Calculated properties

With AM05, we obtain for O substituting for N (site 2 of 6) in InGaN2 in P3m1 (1 in 18) (remark: doubtful: it includes the strain energy of another functional's geometry) a substitution energy E_sub of -2.00 eV.

Calculations on a (11-20)-oriented surface of C2SiTa in R3m (t_film = 9.6 Å) with optB88-vdW yield a work function of 4.30 eV.

Calculations on a (010)-oriented surface of GeSc2SeTe3 in Imm2 (t_film = 14.5 Å) with PBEsol yield a surface energy σ of 0.37 J/m^2.

With MACE-MPA-0 (machine-learned potential), we obtain for a (11-20)-oriented surface of Al2NP in P3m1 (t_film = 15.7 Å) a surface energy σ of 0.43 J/m^2.

Calculations on a (001)-oriented surface of rutile HfO2 (t_film = 8.0 Å) with HSE06@PBE yield an ionisation energy of 6.44 eV.

With r²SCAN+rVV10, we obtain for a (11-20)-oriented surface of Cd2HgS5Zn2 in R3m (t_film = 6.0 Å) an ionisation energy of 6.25 eV.

With PBE+D4, we obtain for a (110)-oriented surface of α-ClCs in Pm-3m (t_film = 14.1 Å) an electron affinity χ of 1.02 eV.

With PBEsol, we obtain for the (001) surface of moganite (SiO2) in C2/c (10.3 Å film) an avg. NN distance rNN of 1.586 Å, a height difference between the highest and lowest nuclei in the film of 9.084 Å and a minimum atomic pair distance r_min of 1.538 Å.